DFT results

Ga3O3(PO4) [R3m] was studied in r2SCAN meta-GGA, where its volumetric mass density equals 4.81 g/cm^3, its formation energy ΔEcp relative to the most competing phases equals -2 meV/atom and its cohesion energy equals 5.10 eV atom⁻¹. Measurements on Ga3O3(PO4) (R3m) find a density of 4.843 g/cm³ (trigonal, calculated from X-ray cell). Cs3Cu2O5 [C2/m] was studied in r2SCAN meta-GGA, where its volumetric mass density equals 4.25 g/cm^3, its formation energy ΔEcp relative to the most competing phases equals 73 meV/atom and its cohesion energy equals 3.47 eV atom⁻¹. Sc2CF2 [Cmce] was studied in r²SCAN+rVV10, where its volumetric mass density equals 3.58 g/cm^3 and its cohesion energy equals 6.29 eV atom⁻¹. α-FeF3 was studied in r²SCAN+rVV10, where its volumetric mass density equals 3.89 g/cm^3, its formation energy ΔEcp relative to the most competing phases equals -259 meV/atom and its cohesion energy equals 4.54 eV atom⁻¹. When FeF3 (R-3c) is measured, the density is 3.52 g/cm³ (D0_12) and the cohesive energy is 4.25 eV per atom (heats of formation). PH4Br [P4/nmm] was studied in r²SCAN+D4, where its volumetric mass density equals 2.48 g/cm^3 and its formation energy ΔEcp relative to the most competing phases equals -115 meV/atom. In experiments on it, the density is 2.37 g/cm³ (tetragonal, powder, X-ray density). Zr6NiSb2 [P-62m] was studied in r2SCAN meta-GGA, where its volumetric mass density equals 7.34 g/cm^3, its formation energy ΔEcp relative to the most competing phases equals -46 meV/atom, its cohesion energy equals 5.53 eV atom⁻¹ and its DOS(EF) equals 0.73 per eV per atom. Ca2PN3 [Cmc2_1] was studied in r2SCAN meta-GGA, where its volumetric mass density equals 3.08 g/cm^3 and its cohesion energy equals 4.88 eV atom⁻¹. portlandite Ca(OH)2 was studied in r²SCAN+D3, where its volumetric mass density equals 2.34 g/cm^3 and its formation energy ΔEcp relative to the most competing phases equals -41 meV/atom. Experiment gives it a density of 2.2415 g/cm³ (portlandite (CdI2 type), 299 K, X-ray density). Within r2SCAN meta-GGA, HgOs3O9 [P6/mmm] is found to have a volumetric mass density of 8.95 g/cm^3, a formation energy ΔEcp relative to the most competing phases of 28 meV/atom, a cohesion energy of 4.85 eV atom⁻¹ and a DOS(EF) of 0.51 per eV per atom. Mn2TiO5 [Cmcm] was studied in r²SCAN+U, where its volumetric mass density equals 4.30 g/cm^3 and its formation energy ΔEcp relative to the most competing phases equals 57 meV/atom. AgCuS [Cmcm] was studied in r²SCAN+rVV10, where its volumetric mass density equals 6.09 g/cm^3, its formation energy ΔEcp relative to the most competing phases equals 46 meV/atom and its cohesion energy equals 3.61 eV atom⁻¹. Experimentally, AgCuS (Cmcm) has a density of 6.26 g/cm³ (stromeyerite, calculated from X-ray cell). RbLaHf2O6 [Pmc2_1] was studied in r2SCAN meta-GGA, where its volumetric mass density equals 8.06 g/cm^3, its formation energy ΔEcp relative to the most competing phases equals -30 meV/atom and its cohesion energy equals 6.98 eV atom⁻¹.